Computed values

| Formula | Symmetry | System | Functional | Volume per atom [A^3/atom] |
|---|---|---|---|---|
| CdMgTe$_2$ | P-3m1, no. 164 | - | MACE-MPA-0 (machine-learned potential) | 27.9 |
| L12 Pd$_3$Fe | Pm-3m, no. 221 | at 7.5 GPa | PBEsol | 13.5 |